Calculated properties

## L21 Co2MnGa
SevenNet-l3i5 (machine-learned potential) results
atomic volume: 12 Å³/atom

## Mo6PtAl (space group Pm-3)
DFT-PBEsol results
formation energy: -0.2 eV per atom

## KSn4P3O12 (space group R3c), +2.4% biaxial strain in the (0001) plane, other dimensions held
DFT-PBE results
remark: doubtful: the cells may differ in a second way, such as a distortion that only some of them made, so their differences needn't come from the stated change
directional harmonic mean hole mass ⟨1/mh*⟩⁻¹: 2.345 m_0
E_strained − E_unstrained: 0.007 meV/atom
mean biaxial stress (tension positive): 0.555 GPa

## Hf2ZrCP (space group R3m)
PET-MAD-S 1.6 (machine-learned potential) results
atomic volume: 17 Å³/atom

## NaAlO2 (space group R-3m)
DFT-PBE results
atomic volume: 11 Å³/atom

## delta-MoN (space group P63mc), +2% equibiaxial strain in (0001)
rSCAN results
remark: doubtful: the average over energy may be far from the value at the Fermi level itself, and can even change the other way
electronic DOS in a window of about ±0.4 eV centered on the Fermi energy: 0.371 states/eV per atom

## FeCoNi2B2 (space group Fmm2), -2.4% strain applied along the [010] axis
RPBE results
net magnetization: 0.5 μB per atom

## ordered GeS0.5Se1.5 (space group C2), under biaxial strain of +2.4% in the (001) plane, other dimensions fixed
DFT-r2SCAN results
average distance from each atom to its closest neighbor: 2.323 Å
minimum first-shell coordination distance d_min of Se: 2.375 Å
largest Se–ligand distance in the first coordination shell: 2.382 Å

## 4H-ZnS, initial symmetry P63mc
Stillinger-Weber (force field) results
energy relative to the R3m (form 1) phase: 0.00 meV/atom

## HfPtS4 (space group P2/m)
PBE+D3(BJ) results
electron effective mass m*: 0.41 m_0

## NbV (space group Cmmm)
LAK results
electronic DOS in a window of about ±0.2 eV centered on the Fermi energy: 1.510 states/eV per atom
Fermi velocity averaged over the Fermi surface: 4.072 10⁵ m/s

## GeHf2O6 (space group C222)
DFT-PBE results
remark: doubtful
minimum optical phonon frequency ω_min at the Γ point (imaginary modes negative): -28.83 cm-1